Task: estimate the PBEsol+SOC result for B1 Mn1 Zn1 (Cmmm, no. 65).
Answer: calculated band gap 0.0 eV

Q: What does HSEsol give for As2 C1 Sc4 (I4/mmm, no. 139)?
A: The calculated band gap is 0.0 eV.

Task: estimate the DFT-HSE06 result for C6 Si3 Ta2 Ti1 (P3m1, no. 156) (+3% biaxial strain in the (11-20) plane, other dimensions held).
Answer: calculated band gap 0.0 eV

Task: estimate the PBEsol+DMFT result for Cu4 Sc1 Ti1 (P4/mmm, no. 123).
Answer: calculated band gap 0.0 eV